First-principles data

* α-gallium mononitride, complex formed by an In atom occupying a Ga lattice site and a Mn atom occupying a Ga lattice site, charge +2, spin 1, about C1 symmetry, nucleus: Ga with 4 N at 1.92 to 2.03 Å, 3.19 Å from the atom with the most spin: r2SCAN on HSE06 geometries (remark: the isotropic part lacks core polarization; in a test radical the isotropic part was over 25% off the all-electron value) isotropic ⁶⁹Ga hyperfine coupling a 26.1 MHz, axial ⁶⁹Ga hyperfine coupling b (A∥ = a + 2b) 2.07 MHz
* beta-Ga2O3 (C2/m), Ta on Ga's site, charge +1, spin 1/2, on the Ga site with 6 O at a mean 2.00 Å, about Cs symmetry, nucleus: Ga with 4 O at 1.82 to 1.90 Å, 3.38 Å from the atom with the most spin: DD-PBE0 on HSE06 geometries (remark: sensitive to the k-mesh; the isotropic part lacks core polarization) isotropic ⁶⁹Ga hyperfine coupling a 10.4 MHz, axial ⁶⁹Ga hyperfine coupling b (A∥ = a + 2b) 0.59 MHz
* zinc-blende gallium monoarsenide (F$\bar{4}$3m), Ir atom occupying a Ga lattice site, charge 0, spin 1, about Cs symmetry, nucleus: Ga with 4 As at 2.45 to 2.49 Å, 3.99 Å from the atom with the most spin, mean of 2 alike: HSE06 (remark: the ground state is unsure; the isotropic part lacks core polarization) isotropic ⁶⁹Ga hyperfine coupling a 36.6 MHz, axial ⁶⁹Ga hyperfine coupling b (A∥ = a + 2b) 2.07 MHz
* zinc-blende gallium monophosphide (F$\bar{4}$3m), complex formed by a Mg atom occupying a Ga lattice site and an O atom occupying a P lattice site, charge -1, spin 1/2, about Cs symmetry, nucleus: Ga with 4 P at 2.36 to 2.37 Å, 3.9 Å from the atom with the most spin: HSE06 (remark: the isotropic part lacks core polarization) isotropic ⁶⁹Ga hyperfine coupling a 96.9 MHz, axial ⁶⁹Ga hyperfine coupling b (A∥ = a + 2b) 4.55 MHz